When Mg5VO6 in C2/m (temperature: 300, mass of: V, mass: 24.3) is calculated with Boltzmann equation in r²SCAN+U, with V's mass set to 24.3 (remark: without scattering by spins), the κl,avg (300 K, BTE, r2SCAN+U, mass of one element modified) is 35.90 W/mK, the maximum directional κ_lat at room temperature from the phonon BTE with r²SCAN+U force constants and an artificial mass for one element is 38.86 W/mK, the r2SCAN+U BTE phonon thermal conductivity κph in the direction of poorest heat conduction at room temperature, with one element's atomic mass changed is 33.33 W/mK, the ratio of κph in the most conductive direction to that in the least conductive at room temperature with one element assigned a different mass (BTE, r2SCAN with Hubbard U) is 1.17, the directionally averaged lattice thermal conductivity of the isotopically pure crystal at room temperature from the Boltzmann transport equation using r²SCAN+U, with an altered atomic mass for one element is 38.85 W/mK and the a-axis lattice thermal conductivity at room temperature (BTE, r2SCAN+U, atomic mass of one element modified) is 37.55 W/mK. We ran Boltzmann equation in r²SCAN+U, with K's mass set to 137.3 on KNiAsO4 in R-3 (temperature: 300, mass of: K, mass: 137.3) (remark: without scattering by spins) and found that its κl,avg (300 K, BTE, r2SCAN+U, mass of one element modified) is 2.87 W/mK, its maximum directional κ_lat at room temperature from the phonon BTE with r²SCAN+U force constants and an artificial mass for one element is 3.22 W/mK, its r2SCAN+U BTE phonon thermal conductivity κph in the direction of poorest heat conduction at room temperature, with one element's atomic mass changed is 2.18 W/mK, its ratio of κph in the most conductive direction to that in the least conductive at room temperature with one element assigned a different mass (BTE, r2SCAN with Hubbard U) is 1.47, its directionally averaged lattice thermal conductivity of the isotopically pure crystal at room temperature from the Boltzmann transport equation using r²SCAN+U, with an altered atomic mass for one element is 2.89 W/mK and its a-axis lattice thermal conductivity at room temperature (BTE, r2SCAN+U, atomic mass of one element modified) is 3.22 W/mK. We ran Boltzmann equation in r²SCAN+U, with Mn's mass set to 24.3 on murdochite-type Mg6MnO8 (temperature: 300, grain: 20, mass of: Mn, mass: 24.3) (remark: without scattering by spins) and found that its κl,avg (300 K, BTE, r2SCAN+U, mass of one element modified) is 17.31 W/mK, its maximum directional κ_lat at room temperature from the phonon BTE with r²SCAN+U force constants and an artificial mass for one element is 17.31 W/mK, its r2SCAN+U BTE phonon thermal conductivity κph in the direction of poorest heat conduction at room temperature, with one element's atomic mass changed is 17.31 W/mK, its ratio of κph in the most conductive direction to that in the least conductive at room temperature with one element assigned a different mass (BTE, r2SCAN with Hubbard U) is 1.00, its directionally averaged lattice thermal conductivity of the isotopically pure crystal at room temperature from the Boltzmann transport equation using r²SCAN+U, with an altered atomic mass for one element is 18.04 W/mK and its a-axis lattice thermal conductivity at room temperature (BTE, r2SCAN+U, atomic mass of one element modified) is 17.31 W/mK. We ran Boltzmann equation in r²SCAN+U, with Ga's mass set to 52 on Ga2UO6 in P-31m (temperature: 300, grain: 20, mass of: Ga, mass: 52.0) and found that its κl,avg (300 K, BTE, r2SCAN+U, mass of one element modified) is 13.60 W/mK, its maximum directional κ_lat at room temperature from the phonon BTE with r²SCAN+U force constants and an artificial mass for one element is 14.37 W/mK, its r2SCAN+U BTE phonon thermal conductivity κph in the direction of poorest heat conduction at room temperature, with one element's atomic mass changed is 13.21 W/mK, its ratio of κph in the most conductive direction to that in the least conductive at room temperature with one element assigned a different mass (BTE, r2SCAN with Hubbard U) is 1.09, its directionally averaged lattice thermal conductivity of the isotopically pure crystal at room temperature from the Boltzmann transport equation using r²SCAN+U, with an altered atomic mass for one element is 13.62 W/mK and its mean fractional linewidth ⟨Γ/ω⟩ at room temperature from the phonon BTE (r2SCAN+U, one element assigned a different mass) is 1.84 %. We ran Boltzmann equation in r²SCAN+U, with Mg's mass set to 139 on MgNi4O8 in No. 166 (temperature: 300, mass of: Mg, mass: 139.0) (remark: without scattering by spins) and found that its κl,avg (300 K, BTE, r2SCAN+U, mass of one element modified) is 19.27 W/mK, its maximum directional κ_lat at room temperature from the phonon BTE with r²SCAN+U force constants and an artificial mass for one element is 24.86 W/mK, its r2SCAN+U BTE phonon thermal conductivity κph in the direction of poorest heat conduction at room temperature, with one element's atomic mass changed is 8.09 W/mK, its ratio of κph in the most conductive direction to that in the least conductive at room temperature with one element assigned a different mass (BTE, r2SCAN with Hubbard U) is 3.07, its directionally averaged lattice thermal conductivity of the isotopically pure crystal at room temperature from the Boltzmann transport equation using r²SCAN+U, with an altered atomic mass for one element is 20.55 W/mK and its a-axis lattice thermal conductivity at room temperature (BTE, r2SCAN+U, atomic mass of one element modified) is 24.86 W/mK. When Ni2Mn3O8 in No. 12 (temperature: 300, mass of: Ni, mass: 300.0) is calculated with Boltzmann equation in r²SCAN+U, with Ni's mass set to 300 (remark: without scattering by spins), the κl,avg (300 K, BTE, r2SCAN+U, mass of one element modified) is 18.36 W/mK, the maximum directional κ_lat at room temperature from the phonon BTE with r²SCAN+U force constants and an artificial mass for one element is 22.84 W/mK, the r2SCAN+U BTE phonon thermal conductivity κph in the direction of poorest heat conduction at room temperature, with one element's atomic mass changed is 12.96 W/mK, the ratio of κph in the most conductive direction to that in the least conductive at room temperature with one element assigned a different mass (BTE, r2SCAN with Hubbard U) is 1.76, the directionally averaged lattice thermal conductivity of the isotopically pure crystal at room temperature from the Boltzmann transport equation using r²SCAN+U, with an altered atomic mass for one element is 19.26 W/mK and the a-axis lattice thermal conductivity at room temperature (BTE, r2SCAN+U, atomic mass of one element modified) is 13.17 W/mK. We ran Boltzmann equation in r²SCAN+U, with Mg's mass set to 58.7 on MgNi2F6 in No. 136 (temperature: 300, grain: 20, mass of: Mg, mass: 58.7) (remark: without scattering by spins) and found that its κl,avg (300 K, BTE, r2SCAN+U, mass of one element modified) is 15.53 W/mK, its maximum directional κ_lat at room temperature from the phonon BTE with r²SCAN+U force constants and an artificial mass for one element is 20.07 W/mK, its r2SCAN+U BTE phonon thermal conductivity κph in the direction of poorest heat conduction at room temperature, with one element's atomic mass changed is 13.26 W/mK, its ratio of κph in the most conductive direction to that in the least conductive at room temperature with one element assigned a different mass (BTE, r2SCAN with Hubbard U) is 1.51, its directionally averaged lattice thermal conductivity of the isotopically pure crystal at room temperature from the Boltzmann transport equation using r²SCAN+U, with an altered atomic mass for one element is 15.88 W/mK and its a-axis lattice thermal conductivity at room temperature (BTE, r2SCAN+U, atomic mass of one element modified) is 13.26 W/mK. When CuCr2O4 in I41/amd (temperature: 300, grain: 20, mass of: Cu, mass: 16.0) is calculated with Boltzmann equation in r²SCAN+U, with Cu's mass set to 16 (remark: without scattering by spins), the κl,avg (300 K, BTE, r2SCAN+U, mass of one element modified) is 11.24 W/mK, the maximum directional κ_lat at room temperature from the phonon BTE with r²SCAN+U force constants and an artificial mass for one element is 11.86 W/mK, the r2SCAN+U BTE phonon thermal conductivity κph in the direction of poorest heat conduction at room temperature, with one element's atomic mass changed is 10.02 W/mK, the ratio of κph in the most conductive direction to that in the least conductive at room temperature with one element assigned a different mass (BTE, r2SCAN with Hubbard U) is 1.18, the directionally averaged lattice thermal conductivity of the isotopically pure crystal at room temperature from the Boltzmann transport equation using r²SCAN+U, with an altered atomic mass for one element is 11.28 W/mK and the a-axis lattice thermal conductivity at room temperature (BTE, r2SCAN+U, atomic mass of one element modified) is 11.86 W/mK. We ran Boltzmann equation in r²SCAN+U, with V's mass set to 99.4 on Ti2V2O7 in No. 2 (temperature: 300, mass of: V, mass: 99.4) (remark: without scattering by spins) and found that its κl,avg (300 K, BTE, r2SCAN+U, mass of one element modified) is 9.31 W/mK, its maximum directional κ_lat at room temperature from the phonon BTE with r²SCAN+U force constants and an artificial mass for one element is 10.42 W/mK, its r2SCAN+U BTE phonon thermal conductivity κph in the direction of poorest heat conduction at room temperature, with one element's atomic mass changed is 8.07 W/mK, its ratio of κph in the most conductive direction to that in the least conductive at room temperature with one element assigned a different mass (BTE, r2SCAN with Hubbard U) is 1.29, its directionally averaged lattice thermal conductivity of the isotopically pure crystal at room temperature from the Boltzmann transport equation using r²SCAN+U, with an altered atomic mass for one element is 9.32 W/mK and its a-axis lattice thermal conductivity at room temperature (BTE, r2SCAN+U, atomic mass of one element modified) is 8.83 W/mK. We ran Boltzmann equation in r²SCAN+U, with Ca's mass set to 137 on CaVO2 in No. 166 (temperature: 300, mass of: Ca, mass: 137.0) (remark: without scattering by spins) and found that its κl,avg (300 K, BTE, r2SCAN+U, mass of one element modified) is 18.65 W/mK, its maximum directional κ_lat at room temperature from the phonon BTE with r²SCAN+U force constants and an artificial mass for one element is 19.90 W/mK, its r2SCAN+U BTE phonon thermal conductivity κph in the direction of poorest heat conduction at room temperature, with one element's atomic mass changed is 16.13 W/mK, its ratio of κph in the most conductive direction to that in the least conductive at room temperature with one element assigned a different mass (BTE, r2SCAN with Hubbard U) is 1.23, its directionally averaged lattice thermal conductivity of the isotopically pure crystal at room temperature from the Boltzmann transport equation using r²SCAN+U, with an altered atomic mass for one element is 19.56 W/mK and its a-axis lattice thermal conductivity at room temperature (BTE, r2SCAN+U, atomic mass of one element modified) is 19.90 W/mK. When SrCa3O4 in C2/m (temperature: 300, grain: 20, mass of: Sr, mass: 54.9) is calculated with Boltzmann equation in r²SCAN+U, with Sr's mass set to 54.9, the κl,avg (300 K, BTE, r2SCAN+U, mass of one element modified) is 10.23 W/mK, the maximum directional κ_lat at room temperature from the phonon BTE with r²SCAN+U force constants and an artificial mass for one element is 11.75 W/mK, the r2SCAN+U BTE phonon thermal conductivity κph in the direction of poorest heat conduction at room temperature, with one element's atomic mass changed is 8.87 W/mK, the ratio of κph in the most conductive direction to that in the least conductive at room temperature with one element assigned a different mass (BTE, r2SCAN with Hubbard U) is 1.32, the directionally averaged lattice thermal conductivity of the isotopically pure crystal at room temperature from the Boltzmann transport equation using r²SCAN+U, with an altered atomic mass for one element is 10.36 W/mK and the mean fractional linewidth ⟨Γ/ω⟩ at room temperature from the phonon BTE (r2SCAN+U, one element assigned a different mass) is 1.98 %. When Pt4V2O9 in C2/c (temperature: 300, grain: 20, mass of: Pt, mass: 58.7) is calculated with Boltzmann equation in r²SCAN+U, with Pt's mass set to 58.7 (remark: without scattering by spins), the κl,avg (300 K, BTE, r2SCAN+U, mass of one element modified) is 6.39 W/mK, the maximum directional κ_lat at room temperature from the phonon BTE with r²SCAN+U force constants and an artificial mass for one element is 7.53 W/mK, the r2SCAN+U BTE phonon thermal conductivity κph in the direction of poorest heat conduction at room temperature, with one element's atomic mass changed is 5.40 W/mK, the ratio of κph in the most conductive direction to that in the least conductive at room temperature with one element assigned a different mass (BTE, r2SCAN with Hubbard U) is 1.39, the directionally averaged lattice thermal conductivity of the isotopically pure crystal at room temperature from the Boltzmann transport equation using r²SCAN+U, with an altered atomic mass for one element is 6.40 W/mK and the a-axis lattice thermal conductivity at room temperature (BTE, r2SCAN+U, atomic mass of one element modified) is 6.73 W/mK. When BiMnVO5 in No. 2 (temperature: 300, mass of: Bi, mass: 55.0) is calculated with Boltzmann equation in r²SCAN+U, with Bi's mass set to 55 (remark: without scattering by spins), the κl,avg (300 K, BTE, r2SCAN+U, mass of one element modified) is 3.86 W/mK, the maximum directional κ_lat at room temperature from the phonon BTE with r²SCAN+U force constants and an artificial mass for one element is 4.60 W/mK, the r2SCAN+U BTE phonon thermal conductivity κph in the direction of poorest heat conduction at room temperature, with one element's atomic mass changed is 2.76 W/mK, the ratio of κph in the most conductive direction to that in the least conductive at room temperature with one element assigned a different mass (BTE, r2SCAN with Hubbard U) is 1.67, the directionally averaged lattice thermal conductivity of the isotopically pure crystal at room temperature from the Boltzmann transport equation using r²SCAN+U, with an altered atomic mass for one element is 3.86 W/mK and the a-axis lattice thermal conductivity at room temperature (BTE, r2SCAN+U, atomic mass of one element modified) is 4.14 W/mK. We ran Boltzmann equation in r²SCAN+U, with O's mass set to 64 on nickel germanate in No. 227 (temperature: 300, grain: 50, mass of: O, mass: 64.0) (remark: without scattering by spins) and found that its κl,avg (300 K, BTE, r2SCAN+U, mass of one element modified) is 23.68 W/mK, its maximum directional κ_lat at room temperature from the phonon BTE with r²SCAN+U force constants and an artificial mass for one element is 23.68 W/mK, its r2SCAN+U BTE phonon thermal conductivity κph in the direction of poorest heat conduction at room temperature, with one element's atomic mass changed is 23.68 W/mK, its ratio of κph in the most conductive direction to that in the least conductive at room temperature with one element assigned a different mass (BTE, r2SCAN with Hubbard U) is 1.00, its directionally averaged lattice thermal conductivity of the isotopically pure crystal at room temperature from the Boltzmann transport equation using r²SCAN+U, with an altered atomic mass for one element is 24.16 W/mK and its a-axis lattice thermal conductivity at room temperature (BTE, r2SCAN+U, atomic mass of one element modified) is 23.68 W/mK. When LaMoO3 in Pnma (temperature: 300, mass of: La, mass: 88.9) is calculated with Boltzmann equation in r²SCAN+U, with La's mass set to 88.9 (remark: without scattering by spins), the κl,avg (300 K, BTE, r2SCAN+U, mass of one element modified) is 5.63 W/mK, the maximum directional κ_lat at room temperature from the phonon BTE with r²SCAN+U force constants and an artificial mass for one element is 5.79 W/mK, the r2SCAN+U BTE phonon thermal conductivity κph in the direction of poorest heat conduction at room temperature, with one element's atomic mass changed is 5.38 W/mK, the ratio of κph in the most conductive direction to that in the least conductive at room temperature with one element assigned a different mass (BTE, r2SCAN with Hubbard U) is 1.07, the directionally averaged lattice thermal conductivity of the isotopically pure crystal at room temperature from the Boltzmann transport equation using r²SCAN+U, with an altered atomic mass for one element is 5.68 W/mK and the a-axis lattice thermal conductivity at room temperature (BTE, r2SCAN+U, atomic mass of one element modified) is 5.72 W/mK. We ran Boltzmann equation in r²SCAN+U, with Mn's mass set to 24 on manganese titanate in No. 161 (temperature: 300, mass of: Mn, mass: 24.0) (remark: without scattering by spins) and found that its κl,avg (300 K, BTE, r2SCAN+U, mass of one element modified) is 8.69 W/mK, its maximum directional κ_lat at room temperature from the phonon BTE with r²SCAN+U force constants and an artificial mass for one element is 8.90 W/mK, its r2SCAN+U BTE phonon thermal conductivity κph in the direction of poorest heat conduction at room temperature, with one element's atomic mass changed is 8.27 W/mK, its ratio of κph in the most conductive direction to that in the least conductive at room temperature with one element assigned a different mass (BTE, r2SCAN with Hubbard U) is 1.08, its directionally averaged lattice thermal conductivity of the isotopically pure crystal at room temperature from the Boltzmann transport equation using r²SCAN+U, with an altered atomic mass for one element is 8.72 W/mK and its a-axis lattice thermal conductivity at room temperature (BTE, r2SCAN+U, atomic mass of one element modified) is 8.90 W/mK. We ran Boltzmann equation in r²SCAN+U, with V's mass set to 24.3 on Mg4VO5 in No. 87 (temperature: 300, grain: 50, mass of: V, mass: 24.3) (remark: without scattering by spins) and found that its κl,avg (300 K, BTE, r2SCAN+U, mass of one element modified) is 38.74 W/mK, its maximum directional κ_lat at room temperature from the phonon BTE with r²SCAN+U force constants and an artificial mass for one element is 39.18 W/mK, its r2SCAN+U BTE phonon thermal conductivity κph in the direction of poorest heat conduction at room temperature, with one element's atomic mass changed is 37.88 W/mK, its ratio of κph in the most conductive direction to that in the least conductive at room temperature with one element assigned a different mass (BTE, r2SCAN with Hubbard U) is 1.03, its directionally averaged lattice thermal conductivity of the isotopically pure crystal at room temperature from the Boltzmann transport equation using r²SCAN+U, with an altered atomic mass for one element is 41.88 W/mK and its a-axis lattice thermal conductivity at room temperature (BTE, r2SCAN+U, atomic mass of one element modified) is 39.18 W/mK. We ran Boltzmann equation in r²SCAN+U, with Li's mass set to 59 on Li2NiO2 in No. 164 (temperature: 300, grain: 50, mass of: Li, mass: 59.0) (remark: without scattering by spins) and found that its κl,avg (300 K, BTE, r2SCAN+U, mass of one element modified) is 10.63 W/mK, its maximum directional κ_lat at room temperature from the phonon BTE with r²SCAN+U force constants and an artificial mass for one element is 10.97 W/mK, its r2SCAN+U BTE phonon thermal conductivity κph in the direction of poorest heat conduction at room temperature, with one element's atomic mass changed is 9.96 W/mK, its ratio of κph in the most conductive direction to that in the least conductive at room temperature with one element assigned a different mass (BTE, r2SCAN with Hubbard U) is 1.10, its directionally averaged lattice thermal conductivity of the isotopically pure crystal at room temperature from the Boltzmann transport equation using r²SCAN+U, with an altered atomic mass for one element is 11.55 W/mK and its a-axis lattice thermal conductivity at room temperature (BTE, r2SCAN+U, atomic mass of one element modified) is 10.97 W/mK. We ran Boltzmann equation in r²SCAN+U, with Na's mass set to 7 on Na2Ni3O5 in No. 2 (temperature: 300, mass of: Na, mass: 7.0) (remark: without scattering by spins) and found that its κl,avg (300 K, BTE, r2SCAN+U, mass of one element modified) is 9.64 W/mK, its maximum directional κ_lat at room temperature from the phonon BTE with r²SCAN+U force constants and an artificial mass for one element is 12.31 W/mK, its r2SCAN+U BTE phonon thermal conductivity κph in the direction of poorest heat conduction at room temperature, with one element's atomic mass changed is 7.15 W/mK, its ratio of κph in the most conductive direction to that in the least conductive at room temperature with one element assigned a different mass (BTE, r2SCAN with Hubbard U) is 1.72, its directionally averaged lattice thermal conductivity of the isotopically pure crystal at room temperature from the Boltzmann transport equation using r²SCAN+U, with an altered atomic mass for one element is 9.78 W/mK and its a-axis lattice thermal conductivity at room temperature (BTE, r2SCAN+U, atomic mass of one element modified) is 11.70 W/mK. We ran Boltzmann equation in r²SCAN+U, with V's mass set to 300 on VB2O4 in C2/c (temperature: 300, mass of: V, mass: 300.0) (remark: without scattering by spins) and found that its κl,avg (300 K, BTE, r2SCAN+U, mass of one element modified) is 39.30 W/mK, its maximum directional κ_lat at room temperature from the phonon BTE with r²SCAN+U force constants and an artificial mass for one element is 46.95 W/mK, its r2SCAN+U BTE phonon thermal conductivity κph in the direction of poorest heat conduction at room temperature, with one element's atomic mass changed is 33.41 W/mK, its ratio of κph in the most conductive direction to that in the least conductive at room temperature with one element assigned a different mass (BTE, r2SCAN with Hubbard U) is 1.41, its directionally averaged lattice thermal conductivity of the isotopically pure crystal at room temperature from the Boltzmann transport equation using r²SCAN+U, with an altered atomic mass for one element is 39.76 W/mK and its a-axis lattice thermal conductivity at room temperature (BTE, r2SCAN+U, atomic mass of one element modified) is 35.95 W/mK. When RaCu2O3 in No. 65 (temperature: 300, mass of: Ra, mass: 40.1) is calculated with Boltzmann equation in r²SCAN+U, with Ra's mass set to 40.1 (remark: without scattering by spins), the κl,avg (300 K, BTE, r2SCAN+U, mass of one element modified) is 8.48 W/mK, the maximum directional κ_lat at room temperature from the phonon BTE with r²SCAN+U force constants and an artificial mass for one element is 11.91 W/mK, the r2SCAN+U BTE phonon thermal conductivity κph in the direction of poorest heat conduction at room temperature, with one element's atomic mass changed is 3.87 W/mK, the ratio of κph in the most conductive direction to that in the least conductive at room temperature with one element assigned a different mass (BTE, r2SCAN with Hubbard U) is 3.08, the directionally averaged lattice thermal conductivity of the isotopically pure crystal at room temperature from the Boltzmann transport equation using r²SCAN+U, with an altered atomic mass for one element is 8.52 W/mK and the a-axis lattice thermal conductivity at room temperature (BTE, r2SCAN+U, atomic mass of one element modified) is 11.91 W/mK. When Ca2V3O8 in No. 12 (temperature: 300, grain: 50, mass of: Ca, mass: 200.0) is calculated with Boltzmann equation in r²SCAN+U+rVV10, with Ca's mass set to 200 (remark: without scattering by spins), the κl,avg (300 K, BTE, r2SCAN+U, mass of one element modified) is 5.20 W/mK, the maximum directional κ_lat at room temperature from the phonon BTE with r²SCAN+U force constants and an artificial mass for one element is 5.99 W/mK, the r2SCAN+U BTE phonon thermal conductivity κph in the direction of poorest heat conduction at room temperature, with one element's atomic mass changed is 4.57 W/mK, the ratio of κph in the most conductive direction to that in the least conductive at room temperature with one element assigned a different mass (BTE, r2SCAN with Hubbard U) is 1.31, the directionally averaged lattice thermal conductivity of the isotopically pure crystal at room temperature from the Boltzmann transport equation using r²SCAN+U, with an altered atomic mass for one element is 5.27 W/mK and the a-axis lattice thermal conductivity at room temperature (BTE, r2SCAN+U, atomic mass of one element modified) is 5.38 W/mK. We ran Boltzmann equation in r²SCAN+U, with Cd's mass set to 200.6 on CuCdMn2O6 in No. 12 (temperature: 300, mass of: Cd, mass: 200.6) (remark: without scattering by spins) and found that its κl,avg (300 K, BTE, r2SCAN+U, mass of one element modified) is 7.72 W/mK, its maximum directional κ_lat at room temperature from the phonon BTE with r²SCAN+U force constants and an artificial mass for one element is 9.12 W/mK, its r2SCAN+U BTE phonon thermal conductivity κph in the direction of poorest heat conduction at room temperature, with one element's atomic mass changed is 5.04 W/mK, its ratio of κph in the most conductive direction to that in the least conductive at room temperature with one element assigned a different mass (BTE, r2SCAN with Hubbard U) is 1.81, its directionally averaged lattice thermal conductivity of the isotopically pure crystal at room temperature from the Boltzmann transport equation using r²SCAN+U, with an altered atomic mass for one element is 7.83 W/mK and its a-axis lattice thermal conductivity at room temperature (BTE, r2SCAN+U, atomic mass of one element modified) is 8.96 W/mK.